Computed values

When hP16-WB3 (11-22) (P63/mmc, No. 194) (terminated by 3 B, with 2 W beneath) is calculated with r2SCAN meta-GGA, the surface energy is 2.96 J/m2.

We ran r2SCAN meta-GGA on La4IrO7 (20-1) (C2/m, No. 12) (O-terminated, with La beneath) and found that its surface energy is 0.73 J/m2.

When the (10-10) surface of KNiCl3 (P63cm) (ending in Cl over KNiCl) is calculated with r2SCAN+U, the surface energy is 0.18 J/m2.

We ran r2SCAN meta-GGA on YAg2Zn3 (10-11) (P6/mmm, No. 191) (terminated by a half layer of Zn, with Ag beneath) and found that its surface energy is 1.27 J/m2.